DFT results

compound & case & functional & remark & result \\
\hline
Σ29 (423)[11$\bar{2}$] coincidence site lattice symmetric tilt boundary in fcc copper & - & GGA-PBEsol & not checked against measurements & W$_{sep}$ (work of separation) 2.74 J m-2 \\
the bcc Mo(110) / 12.5 N atoms per nm² / bcc Mo(110) junction & listed from the bottom up, close-packed rows parallel & r²SCAN & this method missed its lab check; an idealized interface & work of separation at the weakest cut 3.22 J m-2 \\
fcc Rh Σ9 (114)[1$\bar{1}$0] symmetric tilt GB & - & r²SCAN & not checked against measurements & W$_{sep}$ (work of separation) 4.35 J m-2 \\